Within r²SCAN, BCaCuN (space group P4/nmm) is found to have a reflectivity for light of wavelength 450 nm of 20 %, a reflectivity for light of wavelength 550 nm of 40 %, a reflectivity for light of wavelength 633 nm of 45 % and a reflectivity for light of wavelength 650 nm of 47 %.
Sr3Ir2C (space group C2/c) was studied in r²SCAN, where its reflectivity for light of wavelength 450 nm equals 40 %, its reflectivity for light of wavelength 550 nm equals 40 %, its reflectivity for light of wavelength 633 nm equals 41 % and its reflectivity for light of wavelength 650 nm equals 41 %.
Al2BaPd3 (space group P6/mmm) was studied in r²SCAN, where its reflectivity for light of wavelength 450 nm equals 53 %, its reflectivity for light of wavelength 550 nm equals 64 %, its reflectivity for light of wavelength 633 nm equals 67 % and its reflectivity for light of wavelength 650 nm equals 68 %.
CuGdIr (space group Imma) was studied in r²SCAN, where its reflectivity for light of wavelength 450 nm equals 55 %, its reflectivity for light of wavelength 550 nm equals 56 %, its reflectivity for light of wavelength 633 nm equals 57 % and its reflectivity for light of wavelength 650 nm equals 57 %.